First-principles data

film of tetragonal NbRu(110) on trigonal SrMg2As2(10-11) by r2SCAN+rVV10 => shortest distance across 2.54 Å, interface dipole 1.80 eV
film of hexagonal hafnium(0001) on orthorhombic lead zirconate (100) by r2SCAN+rVV10 (remark: this method failed a lab check: work of separation) => work of separation 1.34 J/m²
film of tetragonal indium(110) on cubic bismuth silicon oxide (100) by r2SCAN+rVV10 => shortest distance across 2.10 Å, interface dipole -0.193 eV
film of monoclinic molybdenum ditelluride (001) on tetragonal chromium dioxide (110) by r2SCAN+rVV10 => work of separation 0.726 J/m², shortest distance across 1.99 Å, contact potential -1.29 eV
cubic ruthenium monosilicide (100) with a tetragonal VNi3(001) overlayer by r2SCAN+rVV10 with HSE06 band edges (remark: this method failed a lab check: a barrier's change between two metals on one substrate) => electron barrier 0.434 eV, hole barrier 0.262 eV
Pm-3m LaAlO3(110) on Fd-3m Si(110), fit 2 by r2SCAN+rVV10 with HSE06 band edges => valence offset (film less substrate) -4.10 eV, conduction offset (film less substrate) -0.352 eV [experiment: the interface of Si with LaAlO3 (amorphous): valence band offset = 3.2 eV (Si's edge is the higher), conduction band offset = 1.8 eV (LaAlO3's edge is the higher, film)]
tetragonal InGaSb2(100) [zincblende (110)] with an orthorhombic divanadium carbide (010) overlayer by r2SCAN+rVV10 with HSE06 band edges (remark: this method failed a lab check: a barrier's change between two metals on one substrate) => electron barrier -0.0811 eV, hole barrier 0.194 eV
Fm-3m PbSe(110) on Ia-3 Y2O3(110) by r2SCAN+rVV10 => work of separation 0.749 J/m², shortest distance across 2.25 Å, interface dipole 1.26 eV